Compound, System, Theory, Remark, E_elec(products) − E_elec(reactants) [eV], Reaction Gibbs energy at 200 °C with all gaseous species at partial pressures of 1 bar [eV], Reaction Gibbs energy at 300 °C with all gaseous species at partial pressures of 1 bar [eV], Reaction Gibbs energy at 400 °C with all gaseous species at partial pressures of 1 bar [eV]
the reaction Mo(acac)3(g) + 3/2 CH3CH(CH3)OH(g) → Mo(s) + 3/2 CH3C(CH3)O(g) + 6 C2H4(g) + 3 CO2(g), acac: acetylacetonate, r²SCAN+rVV10//rev-vdW-DF2, "this method missed its lab check, putting depositions too far uphill", 6.81, 0.16, -1.09, -2.33
the reaction Mo((CH3)3CN)2(N(CH3)2)2(g) + 2 NH3(g) → MoN(s) + 2 CH3C(CH2)CH3(g) + 4 HCN(g) + 8 H2(g) + 1/2 N2(g), -, optB88-vdW//rev-vdW-DF2, "this method missed its lab check, putting depositions too far uphill", 9.20, -0.40, -1.96, -3.55